Calculated properties

1. hexagonal La2O3, point defect Al_La, charge -1, spin 1/2, about Cs symmetry, nucleus: La with 7 O at 2.35 to 2.70 Å, 8.62 Å from the atom with the most spin: r2SCAN on HSE06 geometries (remark: hardly checked against measurements for such a metal; the cell is far too small for this state; the orbital term is left out, and may be large; the isotropic part lacks core polarization) ¹³⁹La isotropic hyperfine coupling constant 13.0 MHz, lanthanum-139 axial hyperfine parameter b (with A∥ = a + 2b) -0.31 MHz
2. ordered Hf0.5Zr0.5O2 [Pc, No. 7], F_O–La_Hf pair, polar orthorhombic phase, Hf and Zr in alternate (001) planes, charge +1, spin 1/2, on the O site with 1 Hf and 2 Zr at a mean 2.11 Å, about C1 symmetry, nucleus: La with 7 O at 2.29 to 2.98 Å and 1 F at 2.45 Å, part of the defect, 2.32 Å from the atom with the most spin: PBEsol on HSE06 geometries (remark: a lower, rearranged state exists; the isotropic part lacks core polarization) ¹³⁹La isotropic hyperfine coupling constant 61.9 MHz, lanthanum-139 axial hyperfine parameter b (with A∥ = a + 2b) 52.6 MHz
3. hafnon (HfO4Si), La_Hf–Si_Hf pair, charge -2, spin 1/2, about C1 symmetry, nucleus: La with 8 O at 2.29 to 2.46 Å, part of the defect, 3.29 Å from the atom with the most spin: DD-PBE0 on HSE06 geometries (remark: the isotropic part lacks core polarization) ¹³⁹La isotropic hyperfine coupling constant 5.64 MHz, lanthanum-139 axial hyperfine parameter b (with A∥ = a + 2b) 0.76 MHz